Q: What does r²SCAN give for orthorhombic InNa2I3 (space group Immm)?
A: The average ε_∞ is 4.295 and the static refractive index n(0) averaged over directions is 2.072.

Task: estimate the TASK result for orthorhombic ordered MgS0.5Se0.25Te0.25 (space group Amm2).
Answer: calculated lowest direct bandgap 3.545 eV

Q: What does r²SCAN give for trigonal ordered Si0.5Ge0.25Sn0.25 (space group P3m1) (P = 1 GPa)?
A: The cell volume per atom is 24 Å³/atom.

Q: What does PET-OMAD-S (machine-learned potential) give for tetragonal Sn2CdBeSb4 (space group I-4)?
A: The elastic constant C44 is 26.20 GPa, the ν_H is 0.311, the v_L (polycrystal) is 3.471 km/s, the speed of sound (shear waves, polycrystal) is 1.817 km/s and the Debye temperature from elastic wave velocities is 193.4 K.

Task: estimate the PET-MAD-S 1.6 (machine-learned potential) result for rhombohedral ordered Ge0.8Sn0.2S0.2Se0.8 (space group R3m) (uniaxial strain ε = +0.75% along [1-100]).
Answer: cell volume per atom 24 Å³/atom

Task: estimate the r²SCAN+D3(BJ)-ATM result for rhombohedral double perovskite TaBiBa2O6 (remark: without LO-TO splitting).
Answer: highest-frequency Γ mode without LO–TO splitting 781 cm⁻¹

Task: estimate the r²SCAN result for rhombohedral La2NCl (space group R-3m).
Answer: e-ph resistivity at 300 K (I ∥ ab) 26.28 micro-ohm cm, phonon-limited resistivity along the c axis at 300 K 368.4 micro-ohm cm, electron-phonon coupling strength λ 0.237 and mean free path l_e of conduction electrons at 300 K 10.84 nm

Task: estimate the r²SCAN0 result for orthorhombic AlGa2N2P (space group Imm2) (ε_biax = +2.4% in the (001) plane).
Answer: calculated lowest direct bandgap 2.268 eV

Q: What does MS2 give for HfNbCSn (space group P63mc)?
A: The electronic DOS in a window of about ±0.2 eV centered on the Fermi energy is 0.522 states/eV per atom.

Q: What does GGA-PBEsol give for SiGe9 (space group Cm)?
A: The calculated E_gap is 0.2 eV.

Task: estimate the WC result for TiCo2In (space group Fm-3m) (on the lattice of HfCo2In).
Answer: electronic DOS in a window of about ±0.2 eV centered on the Fermi energy 0.512 states/eV per atom, Fermi velocity averaged over the Fermi surface 3.371 10⁵ m/s, spin polarization ratio near the Fermi energy 42.32 % and largest on-site spin moment 0.837 μB

Q: What does mBEEF give for rhombohedral Sn2Fe3Nb2 (space group R3m)?
A: The hole conductivity effective mass (directional harmonic mean) is 0.866 m_e.

Task: estimate the MS0 result for Ga3Al2P2As3 (space group R3m) (remark: doubtful: it includes the strain energy of another functional's geometry).
Answer: formation energy from the elements -0.5 eV per atom

Task: estimate the GGA-PBEsol result for orthorhombic Ga4NP2As (space group Pmm2) (keeping the Ga4NP2Sb lattice) (remark: without LO-TO splitting).
Answer: highest-frequency Γ mode without LO–TO splitting 430 cm⁻¹

Task: estimate the GGA-PBEsol result for hexagonal CoFe5 (space group P-62m).
Answer: cell volume per atom 10 Å³/atom

Task: estimate the WC result for tetragonal TiHfN (space group P4/nmm).
Answer: cell volume per atom 13 Å³/atom

Task: estimate the r²SCAN result for post-perovskite PtCaO3.
Answer: modulus of rigidity (Hill average) 80.14 GPa, Hill-averaged Young's modulus 207.8 GPa, ν_H 0.296, v_L (polycrystal) 5.823 km/s and speed of sound (shear waves, polycrystal) 3.132 km/s

Q: What does rev-vdW-DF2 give for ZrWS3Se (space group P3m1)?
A: The electronic DOS in a window of about ±0.2 eV centered on the Fermi energy is 0.282 states/eV per atom.

Task: estimate the HSE12s result for tetragonal Pt2MnHf (space group I4/mmm).
Answer: calculated E_gap 0.0 eV

Q: What does HSE give for triclinic lead orthogermanate (Pb2GeO4) (space group P1) (keeping the SnPb2O4 lattice)?
A: The calculated E_gap is 2.5 eV.

Task: estimate the GGA-PBEsol result for Be2HgZnS4 (space group Cm).
Answer: average electron effective mass 0.21 m_e

Q: What does HSE give for cubic MnCr2Ta (space group F-43m) (ε_biax = +2.4% in the (111) plane)?
A: The frequency of the lowest Γ-point optical mode (negative values denote imaginary frequencies) is 191.8 cm⁻¹.

Q: What does r²SCAN give for Pb2ZrHfO6 (space group R3m) (remark: without LO-TO splitting)?
A: The highest-frequency Γ mode without LO–TO splitting is 805 cm⁻¹.

Q: What does PET-OMat-S (machine-learned potential) give for tetragonal Zn2Co3V (space group P4/mmm)?
A: The cell volume per atom is 12 Å³/atom.

Q: What does r²SCAN+rVV10 give for hexagonal Al3CoSc3Si2 (space group P-62m)?
A: The calculated E_gap is 0.0 eV.

Task: estimate the WC result for tetragonal Sn3IrLa (space group I4mm).
Answer: electronic DOS in a window of about ±0.2 eV centered on the Fermi energy 0.354 states/eV per atom

Task: estimate the optB88-vdW result for hexagonal MoZrCN (space group P-6).
Answer: electronic DOS in a window of about ±0.4 eV centered on the Fermi energy 0.467 states/eV per atom

Task: estimate the HSE result for cubic GaCuAuMg (space group F-43m).
Answer: formation energy from the elements -0.3 eV per atom

Task: estimate the r²SCAN result for orthorhombic PtK2Se2 (space group Cmc2_1).
Answer: average electron effective mass 0.64 m_e

Q: What does MACE-MPA-0 (machine-learned potential) give for tetragonal Cu2Mg2La (space group I4/mmm)?
A: The formation energy from the elements is -0.2 eV per atom.

Task: estimate the r²SCAN result for cubic Nb2PbBaO6 (space group Fm-3m) (P = 7.5 GPa).
Answer: frequency of the lowest Γ-point optical mode (negative values denote imaginary frequencies) 37.79 cm⁻¹

Q: What does r²SCAN+SOC give for trigonal Rh9V2Hf (space group P-3m1) (ε_biax = -0.8% in the (0001) plane)?
A: The electronic DOS in a window of about ±0.4 eV centered on the Fermi energy is 0.661 states/eV per atom.